{"formula": "elementary step N2H4* → NH2NH* + H* on Br-covered Mo(321) with 6.3 preadsorbed Br atoms per nm²", "case": "periodic surface cell of 1.11 square nanometres", "xc": "r2SCAN+rVV10//rev-vdW-DF2", "remark": "the same calculation in rev-vdW-DF2 missed its lab check on clean surfaces' barriers; the barrier may be too high, as the path starts above the reactants' lowest state", "activation energy (E_a) relative to the adsorbed reactant state [eV]": 0.70, "reverse activation barrier from the separately adsorbed products [eV]": 1.63, "change in transition-state energy from the clean surface, with both energies relative to the gas [eV]": 0.42}
{"formula": "cubic In2O3", "case": "Zr_In-Zn_In complex, charge +1, spin 1/2, on the In site with 6 O at a mean 2.19 Å and the In site with 6 O at a mean 2.19 Å, about C1 symmetry, nucleus: In with 6 O at 2.12 to 2.26 Å, 2.26 Å from the atom with the most spin", "xc": "HSE", "e²Qq/h of ¹¹⁵In [MHz]": 171, "asymmetry of the EFG tensor": 0.54, "spin-up minus spin-down electron count in the atom's Voronoi cell [electrons]": -0.006, "PAW-sphere s spin population of the atom [electrons]": -0.003, "local p-channel spin population (PAW-sphere projection) [electrons]": -0.005, "d-orbital spin population in the atom's PAW sphere [electrons]": -0.001}
{"formula": "OH-terminated m-HfO2(-111) (terminal OH: 2.3 nm⁻², bridging OH: 2.3 nm⁻²)", "case": "O atom (in C6H14O2Ti; bonded to C and Ti, and to Hf of the surface) of the adsorbed product of the step O-H* + O-Ti(OiPr)3* → (O)2Ti(OiPr)2* + iPrOH (earlier: Ti(OiPr)4 binds at O-H and loses OiPr as iPrOH), at a coverage of 0.76/nm²", "xc": "PBEsol ΔSCF on r2SCAN+rVV10 geometries", "remark": "not checked against measurements; the product may have lower forms", "ΔE_B(O 1s) relative to O bonded to C and Ti in the free TTIP molecule [eV]": -0.40}
{"formula": "2H-WSe2 (space group P63/mmc) with Sb replacing 2.08% of the Se atoms (6.7×10²⁰ cm⁻³)", "case": "layered bulk, neutral dopants in a periodic supercell, undoped r2SCAN+rVV10 lattice parameters, without SOC", "xc": "r2SCAN on r2SCAN+rVV10 geometries", "remark": "the same calculation in HSE06 missed its lab check", "calculated bandgap shift of the undoped host with the same number of holes and a uniform compensating background [eV]": 0.008}